{"compound": "near-interfacial O vacancy in the am-Al2O3/ZnO(11-20) heterostructure", "system": "within a-Al2O3, 2.1 Å beyond interface 1, first shell of 3 Al", "method": "HISS", "remark": "one site in one model; one charge is only metastable; not converged with the cell's size; a charge may be bound only by the small cell; a lower structure may be missing; the same calculation in HSE06 missed its lab check", "energy of the +2/+1 transition level relative to the valence-band edge of ZnO [eV]": 5.07}